{"formula": "amorphous ternary oxide containing indium and zinc in a mole ratio of 1 to 2", "case": "Zn atom (bonded to 4 O; 3.62 Å from the defect) (the higher in coupling of 2 such) at interstitial H (charge -1; as H on metal; nearest metals Zn at 1.7 Å, Zn at 1.7 Å, Zn at 2.6 Å, Zn at 2.7 Å and Zn at 2.9 Å)", "xc": "r2SCAN meta-GGA", "remark": "such values missed their lab check; a learned potential made the glass; usually not the lowest form at this charge; includes a lasting rearrangement of the glass", "quadrupole coupling C_Q of ⁶⁷Zn [MHz]": 11.1, "field-gradient asymmetry η": 0.36}
{"formula": "a-In–Ga–Zn–O with cation ratio In:Ga:Zn = 2:1:2", "case": "Zn atom (bonded to 4 O; 3.50 Å from the defect) at an O vacancy holding one H (charge -1; as H on metal; the missing O was bonded to 1 In, 1 Ga and 1 Zn; nearest metals Ga at 1.5 Å, Zn at 1.9 Å, In at 2.0 Å, Zn at 3.4 Å and Zn at 3.7 Å)", "xc": "HSE06 on r²SCAN geometries", "remark": "such values missed their lab check; a learned potential made the glass; it may ionize in a larger cell; metals trap two of the electrons, and in HSE06 such forms are almost never as stable as charge +1", "quadrupole coupling C_Q of ⁶⁷Zn [MHz]": -16.8}
{"formula": "amorphous ternary oxide containing indium and zinc in a mole ratio of 1 to 5", "case": "Zn atom (bonded to 4 O at 1.91 to 2.03 Å) (the 2nd highest in coupling of 3 such), defect-free, quenched sample 4", "xc": "r2SCAN meta-GGA", "remark": "such values missed their lab check; a learned potential made the glass", "quadrupole coupling C_Q of ⁶⁷Zn [MHz]": -17.7, "field-gradient asymmetry η": 0.23}
{"formula": "amorphous Ga-Zn oxide (Ga:Zn = 2:1)", "case": "Zn atom (bonded to 4 O; 2.50 Å from the defect) at interstitial H (charge -1; as a hydroxyl; nearest metals Ga at 2.5 Å, Zn at 2.5 Å, Zn at 2.5 Å, Ga at 3.0 Å and Ga at 3.0 Å)", "xc": "r2SCAN meta-GGA", "remark": "such values missed their lab check; a learned potential made the glass; metals trap two of the electrons; includes a lasting rearrangement of the glass", "quadrupole coupling C_Q of ⁶⁷Zn [MHz]": -21.4, "field-gradient asymmetry η": 0.85}
{"formula": "a-In–Ga–Zn–O with cation ratio In:Ga:Zn = 1:4:1", "case": "Zn atom (neighbours O at 1.91, 1.97, 2.02 and 2.13 Å; nearest metal In at 3.09 Å; 1.99 Å from the defect) at an O vacancy (charge +2; the missing O was bonded to 2 Ga and 1 Zn; nearest metals Zn at 2.0 Å, Ga at 2.4 Å, Ga at 3.0 Å, Zn at 3.5 Å and In at 3.6 Å)", "xc": "LAK on r²SCAN geometries", "remark": "such values missed their lab check; a learned potential made the glass", "quadrupole coupling C_Q of ⁶⁷Zn [MHz]": 51.5, "field-gradient asymmetry η": 0.29}
{"formula": "amorphous Ga-Zn oxide (Ga:Zn = 1:2)", "case": "Zn atom (bonded to 4 O at 1.95 to 2.08 Å), defect-free, quenched sample 7", "xc": "HSE06 on r²SCAN geometries", "remark": "such values missed their lab check; a learned potential made the glass; the sign means little, as η is near 1", "quadrupole coupling C_Q of ⁶⁷Zn [MHz]": 15.1}
{"formula": "amorphous ternary oxide containing gallium and zinc in a mole ratio of 1 to 1", "case": "Zn atom (bonded to 4 O; 3.60 Å from the defect) at interstitial H (charge +1; as a hydroxyl; nearest metals Ga at 2.4 Å, Zn at 2.6 Å, Ga at 2.7 Å, Zn at 2.9 Å and Ga at 3.1 Å)", "xc": "r2SCAN meta-GGA", "remark": "such values missed their lab check; a learned potential made the glass", "quadrupole coupling C_Q of ⁶⁷Zn [MHz]": -20.3, "field-gradient asymmetry η": 0.70}
{"formula": "a-In–Ga–Zn–O with cation ratio In:Ga:Zn = 5:1:6", "case": "Zn atom (neighbours O at 1.94, 2.01 and 2.10 Å; H at 1.58 Å; nearest metal Zn at 2.73 Å; 1.58 Å from the defect) at interstitial H (charge -1; as H on metal; nearest metals Zn at 1.6 Å, In at 2.6 Å, Zn at 2.7 Å, Ga at 3.1 Å and Zn at 3.1 Å)", "xc": "LAK on r²SCAN geometries", "remark": "such values missed their lab check; a learned potential made the glass; usually not the lowest form at this charge; includes a lasting rearrangement of the glass", "quadrupole coupling C_Q of ⁶⁷Zn [MHz]": -23.9, "field-gradient asymmetry η": 0.80}
{"formula": "amorphous In-Zn oxide (In:Zn = 1:3)", "case": "Zn atom (bonded to 4 O; 3.86 Å from the defect) at interstitial H (charge +1; as a hydroxyl; nearest metals Zn at 2.3 Å, Zn at 2.5 Å, In at 2.8 Å, In at 2.8 Å and In at 3.0 Å)", "xc": "r2SCAN meta-GGA", "remark": "such values missed their lab check; a learned potential made the glass; includes a lasting rearrangement of the glass", "quadrupole coupling C_Q of ⁶⁷Zn [MHz]": 40.3, "field-gradient asymmetry η": 0.38}
{"formula": "a-In–Ga–Zn–O with cation ratio In:Ga:Zn = 2:1:3", "case": "Zn atom (bonded to 4 O; 2.71 Å from the defect) at an O vacancy holding two H (charge +2; as one H on metal and a hydroxyl; the missing O was bonded to 3 In and 1 Zn; nearest metals In at 2.1 Å, In at 2.1 Å, Zn at 2.5 Å, In at 2.6 Å and Zn at 3.2 Å)", "xc": "r2SCAN meta-GGA", "remark": "such values missed their lab check; a learned potential made the glass", "quadrupole coupling C_Q of ⁶⁷Zn [MHz]": 26.7, "field-gradient asymmetry η": 0.64}
{"formula": "a-In–Ga–Zn–O with cation ratio In:Ga:Zn = 1:3:6", "case": "Zn atom (bonded to 4 O; 2.61 Å from the defect) at interstitial H (charge +1; as a hydroxyl; nearest metals Zn at 2.4 Å, Zn at 2.4 Å, Zn at 2.5 Å, Ga at 2.6 Å and Zn at 2.6 Å)", "xc": "r2SCAN meta-GGA", "remark": "such values missed their lab check; a learned potential made the glass; the sign means little, as η is near 1", "quadrupole coupling C_Q of ⁶⁷Zn [MHz]": 21.7, "field-gradient asymmetry η": 0.92}
{"formula": "amorphous ternary oxide containing gallium and zinc in a mole ratio of 1 to 5", "case": "Zn atom (bonded to 4 O; 3.75 Å from the defect) at interstitial H (charge +1; as a hydroxyl; nearest metals Zn at 2.3 Å, Zn at 2.3 Å, Zn at 2.4 Å, Zn at 2.6 Å and Zn at 2.9 Å)", "xc": "LAK on r²SCAN geometries", "remark": "such values missed their lab check; a learned potential made the glass", "quadrupole coupling C_Q of ⁶⁷Zn [MHz]": -26.3}
{"formula": "a-In–Ga–Zn–O with cation ratio In:Ga:Zn = 10:1:1", "case": "Zn atom (neighbours O at 1.93, 1.97, 2.01 and 2.02 Å; nearest metal In at 3.07 Å; 2.23 Å from the defect) at an O vacancy (charge +2; the missing O was bonded to 2 In and 1 Zn; nearest metals Zn at 2.2 Å, In at 2.3 Å, In at 2.9 Å, Ga at 3.0 Å and In at 3.6 Å)", "xc": "HSE06 on r²SCAN geometries", "remark": "such values missed their lab check; a learned potential made the glass", "quadrupole coupling C_Q of ⁶⁷Zn [MHz]": 27.3, "field-gradient asymmetry η": 0.25}
{"formula": "amorphous InGaZnO4", "case": "Zn atom (with a share of the trapped electrons; neighbours O at 2.01, 2.09, 2.30 and 2.31 Å; nearest metal Ga at 2.40 Å; 1.72 Å from the defect) at an O vacancy holding one H (charge -1; as H on metal; the missing O was bonded to 1 In, 1 Ga and 1 Zn; nearest metals Ga at 1.7 Å, Zn at 1.7 Å, In at 2.4 Å, Ga at 2.6 Å and In at 2.9 Å)", "xc": "HSE06 on r²SCAN geometries", "remark": "such values missed their lab check; a learned potential made the glass; it may ionize in a larger cell; metals trap two of the electrons, and in HSE06 such forms are almost never as stable as charge +1", "quadrupole coupling C_Q of ⁶⁷Zn [MHz]": 17.7, "field-gradient asymmetry η": 0.44}
{"formula": "a-In–Ga–Zn–O with cation ratio In:Ga:Zn = 2:3:1", "case": "Zn atom (bonded to 5 O; 3.60 Å from the defect) at an O vacancy holding one H (charge +1; as H on metal; the missing O was bonded to 1 In and 2 Ga; nearest metals Ga at 1.6 Å, In at 2.5 Å, Ga at 2.8 Å, Ga at 2.8 Å and In at 3.2 Å)", "xc": "LAK on r²SCAN geometries", "remark": "such values missed their lab check; a learned potential made the glass; includes a lasting rearrangement of the glass", "quadrupole coupling C_Q of ⁶⁷Zn [MHz]": -22.6}
{"formula": "a-In–Ga–Zn–O with cation ratio In:Ga:Zn = 3:1:1", "case": "Zn atom (bonded to 5 O; to 4 O without the defect; 2.56 Å from the defect) at interstitial H (charge -1; as a hydroxyl; nearest metals Zn at 2.6 Å, In at 2.9 Å, In at 2.9 Å, Ga at 3.0 Å and In at 3.1 Å)", "xc": "r2SCAN meta-GGA", "remark": "such values missed their lab check; a learned potential made the glass; it may ionize in a larger cell; metals trap two of the electrons, and in HSE06 such forms are almost never as stable as charge +1", "quadrupole coupling C_Q of ⁶⁷Zn [MHz]": -10.3, "field-gradient asymmetry η": 0.30}
{"formula": "amorphous In-Ga-Zn oxide (In:Ga:Zn = 1:2:1)", "case": "Zn atom (bonded to 4 O; 3.94 Å from the defect) at an O vacancy holding one H (charge +1; as H on metal; the missing O was bonded to 2 In and 1 Ga; nearest metals Ga at 1.9 Å, In at 2.3 Å, In at 2.3 Å, Zn at 3.0 Å and In at 3.7 Å)", "xc": "LAK on r²SCAN geometries", "remark": "such values missed their lab check; a learned potential made the glass", "quadrupole coupling C_Q of ⁶⁷Zn [MHz]": 13.6}
{"formula": "amorphous ternary oxide containing gallium and zinc in a mole ratio of 5 to 1", "case": "Zn atom (bonded to 4 O; to 5 O without the defect; 2.26 Å from the defect) at an O vacancy (charge 0; the missing O was bonded to 2 Ga and 1 Zn; nearest metals Ga at 1.6 Å, Ga at 1.6 Å, Zn at 2.3 Å, Ga at 2.9 Å and Ga at 3.2 Å)", "xc": "HSE06 on r²SCAN geometries", "remark": "such values missed their lab check; a learned potential made the glass", "quadrupole coupling C_Q of ⁶⁷Zn [MHz]": -14.7}
{"formula": "amorphous In-Ga-Zn oxide (In:Ga:Zn = 1:1:2)", "case": "Zn atom (bonded to 5 O; 3.68 Å from the defect) at an O vacancy holding one H (charge +1; as H on metal; the missing O was bonded to 2 Ga and 1 Zn; nearest metals Ga at 1.8 Å, Zn at 2.2 Å, Ga at 2.9 Å, Zn at 3.1 Å and Zn at 3.2 Å)", "xc": "LAK on r²SCAN geometries", "remark": "such values missed their lab check; a learned potential made the glass; includes a lasting rearrangement of the glass", "quadrupole coupling C_Q of ⁶⁷Zn [MHz]": 26.5}
{"formula": "amorphous ternary oxide containing indium and zinc in a mole ratio of 2 to 1", "case": "Zn atom (bonded to 4 O at 1.86 to 2.09 Å), defect-free, quenched sample 6", "xc": "HSE06 on r²SCAN geometries", "remark": "such values missed their lab check; a learned potential made the glass", "quadrupole coupling C_Q of ⁶⁷Zn [MHz]": 26.1}
{"formula": "amorphous ternary oxide containing indium and zinc in a mole ratio of 1 to 1", "case": "Zn atom (bonded to 4 O at 1.87 to 2.08 Å), defect-free, quenched sample 5", "xc": "r2SCAN meta-GGA", "remark": "such values missed their lab check; a learned potential made the glass", "quadrupole coupling C_Q of ⁶⁷Zn [MHz]": -30.6, "field-gradient asymmetry η": 0.23}